{"compound": "tetragonal MgSc5Ni4(1 1 0)", "space_group": "P4/mmm", "system": "4.5 Å slab", "method": "HISS", "electron work function [eV]": 3.2}
{"compound": "PtTe5", "system": "(100) film, about 10 Å thick, with S for the outermost Te", "method": "HSE", "remark": "doubtful", "electron work function [eV]": 5.9}
{"compound": "trigonal TiNi2Si6(10-10)", "space_group": "P-3m1", "system": "9.6 Å slab", "method": "TM", "electron work function [eV]": 4.8}
{"compound": "monoclinic MoReS3Te", "space_group": "Pm", "system": "free-standing 2D crystal, number of layers: 1", "method": "r²SCAN", "remark": "doubtful", "electron work function [eV]": 3.9}